Computed values

Formula; Space group; Functional; Hole effective mass in the heaviest direction [m0]; Vertical energy spacing from the valence band edge to the next band below [eV]; Minimum VB1–VB2 splitting over states near the VBM [eV]; abs(Ev↑ − Ev↓) [eV]
Zn2PN3; Cmc21; r²SCAN; 1.97; 0.79; 0.60; 0.00
ordered Sn0.5Ge0.5S; Pmc2_1; r²SCAN; 1.10; 0.42; 0.25; 0.00
AlAsO4; P3_121; r²SCAN; 17.98; 0.28; 0.00; 0.00
CsCuSe (cesium copper selenide); Pmma; r²SCAN; 8.12; 0.04; 0.00; 0.00